willemite-II Si<sub>3</sub>N<sub>4</sub>; DFT-r2SCAN; modulus of rigidity (Hill average) 164.7 GPa; VRH Young's modulus 411.7 GPa; elastic tensor component C<sub>11</sub> 406.9 GPa; elastic tensor component C<sub>12</sub> 208.0 GPa; elastic tensor component C<sub>44</sub> 230.9 GPa; vs expt.: Si3N4 (P63/m): Young's modulus = 310 GPa (ceramic, hot-pressed, Si3N4 > 95%); Si3N4 (β, P63/m): shear modulus = 126 GPa (ceramic, isotropic polycrystal)
Li<sub>2</sub>TlPb (Fm-3m); DFT-PBE; polycrystalline longitudinal elastic wave velocity v<sub>l</sub> 2.385 km/s; transverse sound velocity v<sub>t</sub> of the polycrystalline aggregate 1.205 km/s; θ<sub>D</sub> from the mean sound velocity 143.7 K
KMn<sub>7</sub>O<sub>12</sub> (Im-3); DFT-r2SCAN; largest atomic spin magnetic moment 3.840 μB
Na<sub>2</sub>SrCdSb<sub>2</sub> (Pmc2<sub>1</sub>); DFT-r2SCAN; ΔH<sub>f</sub> -0.8 eV/atom